CuZr2Hf3ScTe2 (P3121) was studied in r2SCAN+rVV10, harmonic, where its square root of the one-axis MSD of tellurium atoms at 298 K from vdW-corrected r²SCAN equals 0.067 Å.